Calculated properties

Ca2RhIn8 [P4/mmm], neutral Ca vacancy, 33-atom cell by LDA -> density of states within about 0.4 eV of the Fermi energy 0.436 states/eV per atom